Simulation summary

- Pt3Cd3Sn2 (Pmm2): PBE mean density of states in a window of roughly ±0.2 eV centred on EF 0.365 states/eV per atom
- SnSi2CGe2 (Imm2), +1.2% biaxial strain in the (010) plane: PBE mean density of states in a window of roughly ±0.2 eV centred on EF 0.019 states/eV per atom, total energy per atom referenced to zero strain 3.102 meV atom⁻¹, mean in-plane stress (negative in compression) 2.163 GPa
- SiGe (P6_3/mmc): GFN1-xTB (tight binding) mean density of states in a window of roughly ±0.2 eV centred on EF 0.487 states/eV per atom, mean carrier speed at the Fermi energy 6.343 10⁵ m/s, relative energy E_rel (reference: P3m1 structure) 362.8 meV atom⁻¹
- Ga3AlN2As2 (P3m1), with the lattice vectors of Ga3AlN2P2: PBEsol mean density of states in a window of roughly ±0.2 eV centred on EF 0.116 states/eV per atom
- MnCo6Pt (P4/mmm): r2SCAN (remark: doubtful) mean density of states in a window of roughly ±0.2 eV centred on EF 0.990 states/eV per atom, DOS spin polarization near EF -46.19 %, maximum local spin moment 3.573 μB
- ZnAu2PbSn2 (R3m): r2SCAN mean density of states in a window of roughly ±0.2 eV centred on EF 0.373 states/eV per atom
- Fe3Rh3AsP2 (Pm), +2.25% strain along [010], no Poisson relaxation: PBE mean density of states in a window of roughly ±0.2 eV centred on EF 0.707 states/eV per atom, DOS spin polarization near EF -75.74 %, maximum local spin moment 2.455 μB, σ (uniaxial, tension positive) 4.375 GPa
- Fe3Co5 (Pm): PBEsol mean density of states in a window of roughly ±0.2 eV centred on EF 0.764 states/eV per atom, DOS spin polarization near EF -50.98 %, maximum local spin moment 2.594 μB
- Ca2Y2CBi2 (P-6m2): r2SCAN (remark: doubtful) mean density of states in a window of roughly ±0.2 eV centred on EF 0.080 states/eV per atom
- WReS4 (P-6m2), pressure: 2 GPa: rev-vdW-DF2 mean density of states in a window of roughly ±0.2 eV centred on EF 0.577 states/eV per atom
- W2MoCrN4 (P3m1), +2% biaxial strain in the (10-10) plane: revTPSS (remark: doubtful) mean density of states in a window of roughly ±0.2 eV centred on EF 0.470 states/eV per atom
- Cu2MnSnTe4 (I-42m), pressure: 4 GPa: PBE mean density of states in a window of roughly ±0.2 eV centred on EF 0.293 states/eV per atom, DOS spin polarization near EF 2.53 %, maximum local spin moment 3.742 μB